Computed values

Task: estimate the ωB97M-V/C-PCM//B3LYP-D4 result for the aqueous cleavage of the Si-Si bond of SiF2-Si on an edge of a ten-atom cage cut from silicon and capped with H, as on a (100) face (a cluster model of silicon) by acid hydrolysis with H3O⁺ (associative pathway, 3 additional explicit waters, etchant concentration 1 mol/L) (remark: this method missed its lab check; the change with temperature is unreliable; rough, as its top isn't a saddle; probably too high, as the hydronium must stay beside the bond).
Answer: log10 k (Eyring, per bond, k in s⁻¹, 80 °C, 1 M etchant) -13.3 and log10 k (Eyring, per bond, k in s⁻¹, 160 °C, 1 M etchant) -10.5